Computed values

Si₂N₂O (disilicon dinitride oxide), PKA on the Si sublattice, sinoite structure, axes c < b < a, bonded to 3 N and 1 O, 200-atom cell at 0 K, kicked along [0.15 0.22 -1], 48° from pointing at a bonded neighbour, on a line that passes 0.8 Å from the N atom 3.1 Å ahead / r²SCAN molecular dynamics (remark: this method missed its lab check in oxides; from the kinematics of one head-on collision with a free atom) / lowest Xe ion impact energy that can deliver the threshold recoil for any residual damage: 102 eV / minimum electron kinetic energy to reach the recoil threshold for any residual lattice damage: 505 keV
BN (boron nitride), PKA on the N sublattice, hexagonal BN structure, bonded to 3 B, 192-atom cell at 0 K, at r2SCAN+rVV10's lattice, kicked along [1 -0.55 -0.45 -0.43], 45° from pointing at a bonded neighbour, on a line that passes 0.6 Å from the N atom 5.0 Å ahead / r²SCAN molecular dynamics (remark: not checked against measurements; from the kinematics of one head-on collision with a free atom) / lowest Xe ion impact energy that can deliver the threshold recoil for any residual damage: 68.0 eV / minimum electron kinetic energy to reach the recoil threshold for any residual lattice damage: 134 keV
Sb₂Te₃ (antimony telluride), PKA on the Te sublattice, tetradymite structure, bonded to 6 Sb, 140-atom cell at 0 K, at r2SCAN+rVV10's lattice, kicked along [0.61 -1 0.39 -0.08], 37° from pointing at a bonded neighbour, on a line that passes 1.6 Å from the Te atom 4.0 Å ahead / r²SCAN molecular dynamics (remark: not checked against measurements; from the kinematics of one head-on collision with a free atom) / lowest Xe ion impact energy that can deliver the threshold recoil for any residual damage: 19.7 eV / minimum electron kinetic energy to reach the recoil threshold for any residual lattice damage: 686 keV
AlF₃ (aluminum fluoride), PKA on the F sublattice, α-AlF3 structure, bonded to 2 Al, 176-atom cell at 0 K, kicked about 3° off [-1010], 78° from pointing at a bonded neighbour, on a line that passes 0.2 Å from the F atom 3.4 Å ahead / r²SCAN molecular dynamics (remark: not checked against measurements; from the kinematics of one head-on collision with a free atom) / lowest Xe ion impact energy that can deliver the threshold recoil for any residual damage: 44.6 eV / minimum electron kinetic energy to reach the recoil threshold for any residual lattice damage: 149 keV